Computed values

With LDA, we obtain for ordered SrLiSi0.5Ge0.5 in P4mm a frequency of the lowest Γ-point optical mode (negative values denote imaginary frequencies) of 96.28 cm-1.